DFT results

r2SCAN+rVV10 gives a surface Ga atom (bonded to 3 As, and to O of the adsorbate; 0.3 Å below the adsorbate-free surface's top heavy atom) beside the adsorbed product of the step MeOH → OMe* + H* (MeOH dissociates at a bond to H) on bare, unpassivated (110) GaAs (coverage 0.74 per nm²) (remark: the product may have lower forms) a shortest Ga–As bond length of 2.43 Å, a longest Ga–As bond length of 2.57 Å and a substrate–adsorbate bond distance d(Ga–O) of 1.81 Å.